{"formula": "MgLa2MnO6", "sg": "No. 148", "case": "Li_{Mg}, sublattice concentration 1/4", "xc": "SOGGA", "remark": "doubtful: it includes the strain energy of another functional's geometry", "energy of substitution [eV]": 2.6}
{"formula": "ordered Sc1.5In0.5ZnN", "sg": "No. 38", "xc": "DFT (r2SCAN)", "volume [A^3/atom]": 16}
{"formula": "Ca8BiSbTe4Br2", "sg": "No. 21", "xc": "sX-LDA", "remark": "doubtful: it includes the strain energy of another functional's geometry", "mixing enthalpy with respect to Cccm Ca4BiTe2Br and Cccm Ca4SbTe2Br [meV atom⁻¹]": 0.087}
{"formula": "NaLiTe", "sg": "P4/nmm", "xc": "DFT (PBEsol)", "lowest ω_opt(Γ) (< 0 if imaginary) [1/cm]": 69.50}